Computed values

crystal	space group	case	functional	remark	result
theta-Al2O3	C2/m	vacancy of O, on the O site with 3 Al neighbours at a mean 1.79 Å, net spin 0 μB at charge 0 and 1 μB at charge -1	DD-r²SCAN	-	ΔQ in the one-dimensional configuration coordinate diagram (0/-1) 1.50 amu^½ Å; maximum ionic displacement between the 0 and -1 charge states 0.13 Å
alpha-quartz SiO2	P3221	F on O's site next to Mg on Si's site, net spin 1 μB at charge 0 and 0 μB at charge -1	HISS	-	ΔQ in the one-dimensional configuration coordinate diagram (0/-1) 2.48 amu^½ Å; maximum ionic displacement between the 0 and -1 charge states 0.22 Å
diamond cubic elemental silicon	Fd-3m	Te_Si-Sb_Si pair, overall spin moment 0 μB when the defect charge is +3, 1 μB when it is +2	HSE06	the pair isn't bound at some charges	ΔQ in the one-dimensional configuration coordinate diagram (+3/+2) 3.25 amu^½ Å; maximum ionic displacement between the +3 and +2 charge states 0.28 Å
hexagonal lanthanum sesquioxide	P-3m1	C_La, net spin moment: 1 μB for charge 0, 0 μB for charge -1, metastable defect configuration for charge 0	HSE06	it has rearranged away from the named sites; one charge is never the lowest (negative U)	ΔQ in the one-dimensional configuration coordinate diagram (0/-1) 5.91 amu^½ Å; maximum ionic displacement between the 0 and -1 charge states 0.89 Å
wurtzite ZnO	P63mc	Ir on Zn's site, net spin 0 μB at charge +3 and 1 μB at charge +2	DD-r²SCAN	-	ΔQ in the one-dimensional configuration coordinate diagram (+3/+2) 3.28 amu^½ Å; maximum ionic displacement between the +3 and +2 charge states 0.21 Å
ferroelectric orthorhombic hafnium(IV) oxide	-	C_O, oxygen site having 4 hafnium neighbours, mean distance 2.18 Å, excess of spin-up over spin-down worth 1 μB at charge +3 and 0 μB at charge +2	r2SCAN	it has rearranged away from the named sites	ΔQ in the one-dimensional configuration coordinate diagram (+3/+2) 2.93 amu^½ Å; maximum ionic displacement between the +3 and +2 charge states 0.17 Å
4H-SiC	P63mc	Mg on Si's site next to Mg on Si's site, on the hexagonal site of Si and the quasi-cubic site of Si, net spin 2 μB at charge 0 and 3 μB at charge -1, in a metastable form at charge 0	r2SCAN	may be a broken-symmetry spin state; the spin is unsure	ΔQ in the one-dimensional configuration coordinate diagram (0/-1) 0.87 amu^½ Å; maximum ionic displacement between the 0 and -1 charge states 0.07 Å